Simulation summary

Crystal	Space group	Case	measured	Method	Remark	Result
(112̄0)-oriented BaGaGeH surface	P3m1	4.3 Å film	-	DFT-HSE06	-	electron affinity χ 2.71 eV
Y₄SiSb₂	I4̄2d	titanium dopant on an yttrium site, 1 in 16	-	DFT-HSE06	-	average DOS within approximately ±0.4 eV of the Fermi level 0.475 states/eV per atom; spin polarization around the Fermi energy 21.84 %; M_tot per cell 8.544 μ_B; highest spin moment of any atom 1.737 μ_B
Nb₂AlC MAX phase	-	antimony dopant on a niobium site, 1 in 16	-	DFT-PBEsol	-	substitutional energy 4.70 eV
(112̄0)-oriented FeCo₃Ni₂ surface	P3m1	3.7 Å film	-	DFT-HSE06	doubtful	work function φ 4.07 eV
(110)-oriented In₆P₂As₃Sb surface	P2/m	3.4 Å film	-	DFT-r2SCAN	-	calculated band-gap energy 0.18 eV
Y3Ag2Al	P-3m1	-	-	rev-vdW-DF2	-	average DOS within approximately ±0.2 eV of the Fermi level 0.812 states/eV per atom
WSe₆ICl₆	P1̄	-	-	DFT (LDA)	-	average DOS within approximately ±0.4 eV of the Fermi level 0.553 states/eV per atom
Cu₂GaAlS₄	I4̄2m	-	-	DFT (LDA)	-	calculated largest energy gap near the Fermi level 0.804 eV; calculated energy of the lowest unoccupied state relative to the highest occupied state 0.804 eV
U2Ir2Sn	P4/mbm	neutral Sn vacancy, 30-atom cell	-	DFT-HSE06	-	average DOS within approximately ±0.4 eV of the Fermi level 0.542 states/eV per atom; spin polarization around the Fermi energy 17.01 %; highest spin moment of any atom 1.880 μ_B
Pb₆SSe₃Te₂	C2/m	chlorine dopant on a selenium site (site 2 of 2), 16.7% Cl	-	DFT-r2SCAN	-	cell length a 7.613 Å; lattice parameter b 13.31 Å; unit-cell edge length c 7.756 Å; avg. dopant–NN distance (6 neighbors) 3.222 Å; relative change in volume per atom 0.481 %
YZn₂Ga	P6₃/mmc	-	-	DFT-PBEsol	-	ΔH_f -0.41 eV atom⁻¹
(100)-oriented Na₂TlPO₄ surface	I4̄2m	5.6 Å film	-	r2SCAN+D3(BJ)	-	E_surf 0.57 J m⁻²
Pd6Ge2Sb	P-62m	(10-10) surface, 6.2 Å film	-	optB88-vdW	-	average DOS within approximately ±0.2 eV of the Fermi level 0.324 states/eV per atom
Nb₃TeCl₇	-	neutral chlorine monovacancy (site 3 of 3) in a sheet, 33-atom cell	-	DFT-PBEsol	doubtful	E_vac − E_VBM 4.96 eV
YTi₂Rh₂	I4/mmm	-	-	PET-OMAD-S (machine-learned potential)	-	bulk modulus B 127 GPa
AuCu2InSn4	P-3m1	-	-	DFT-r2SCAN	-	cell volume per atom 22.0 Å^3/atom
(010)-oriented LaO₂ surface	Amm2	3.7 Å film	-	DFT (LDA)	doubtful: it includes the strain energy of another functional's geometry	E_surf 0.97 J m⁻²
TaNb2W5	I4/mmm	Mo substituting for Ta, 1 in 4	-	DFT-HSE06	-	average DOS within approximately ±0.4 eV of the Fermi level 0.411 states/eV per atom
ordered In₀.₂₅Ga₀.₇₅As	Pmm2	aluminum dopant on an indium site, 1 in 4	In0.25Ga0.75As (alloy, F-43m): band gap 1.18 eV (film, strained on GaAs, optical measurement)	DFT-HSE06	-	calculated largest energy gap near the Fermi level 1.144 eV; calculated energy of the lowest unoccupied state relative to the highest occupied state 1.144 eV
(110)-oriented RbLiO surface	Pnma	9.2 Å film	-	DFT-PBEsol	-	average distance from each atom to its closest neighbor 2.100 Å; film thickness t from the outermost nuclear positions 10.42 Å; shortest nearest-neighbor distance 1.755 Å
MoGaO4	I41/a	-	-	MACE-MPA-0 (machine-learned potential)	-	shear modulus (VRH average) 65.42 GPa; Young's modulus E in the Hill approximation 177.5 GPa; maximum phonon frequency at Γ (simulation cell) 667.0 1/cm; ν_VRH 0.356; longitudinal sound velocity v_l (polycrystalline) 6.885 km/s; transverse wave speed c_T in a polycrystalline solid 3.252 km/s
Na4H8InBO8Cl2	P-4m2	-	-	SevenNet-l3i5 (machine-learned potential)	-	transverse wave speed c_T in a polycrystalline solid 2.587 km/s; elastic Debye temperature θ_D 373.4 K
Pd3NiSb8	R-3	neutral C interstitial, 24-atom cell, from the pure elements	-	PET-OMAD-S (machine-learned potential)	-	ΔE_f 3.46 eV
(100)-oriented Cu₂HfS₃ surface	P2₁/m	6.0 Å film	-	DFT-PBEsol	-	electron affinity χ 4.28 eV
(101)-oriented Mg₃PtAu₂ surface	P4/mmm	9.1 Å film	-	DFT-PBEsol	-	work function φ 3.90 eV
WMoSe₂Te₂	C2/m	-	-	rev-vdW-DF2	doubtful	electron effective mass m* 0.56 m0
(110)-oriented InGa₂AlO₆ surface	C2/c	13.0 Å film	-	DFT-PBEsol	-	electron affinity χ 4.79 eV
BaMgGa	P4/nmm	silver dopant on a magnesium site, 1 in 8	-	vdW-DF	doubtful: it includes the strain energy of another functional's geometry	substitutional energy 0.30 eV
La₅NiTe₂	Pbam	-	-	DFT-PBEsol	-	cell volume per atom 29.1 Å^3/atom
(001)-oriented HfZn₂Ga₂ surface	Cmcm	7.7 Å film	-	r2SCAN+rVV10+SOC	-	average DOS within approximately ±0.2 eV of the Fermi level 0.444 states/eV per atom
B3 BeS	-	cobalt dopant on a beryllium site, 1 in 27	undoped BeS (F-43m): band gap 5.5 eV	r2SCAN+rVV10	-	calculated largest energy gap near the Fermi level 1.899 eV; calculated energy of the lowest unoccupied state relative to the highest occupied state 1.899 eV
LaZnSbS	R-3m	Sc substituting for La, 1 in 8	-	r2SCAN+SOC	doubtful: it includes the strain energy of another functional's geometry	substitutional energy 1.28 eV